* Si, N at a substitutional site complexed with Al at a substitutional site (N_{Si}–Al_{Si}), trigonal C_3v center, charge q = 0: RPBE at r2SCAN's lattice mean bond length d_N–Si from the defect N to its 3 nearest Si atoms (64-atom host supercell, 1×1×1 k-mesh) 1.990 angstrom, Al–N bond length at the defect (64-site supercell, single k-point) 2.121 angstrom
* 4H-SiC (#186), N replacing C complexed with N replacing C (N_{C}–N_{C}), 4H, q = 0, Cs symmetry: DFT (r2SCAN) avg. N–Si separation (3 Si neighbours, N of the defect more distant from its closest Si) 1.844 angstrom, mean bond length d_N–Si over 3 bonds of the defect N that forms the shortest single N–Si contact 1.803 angstrom, net μ_spin 0 μ_B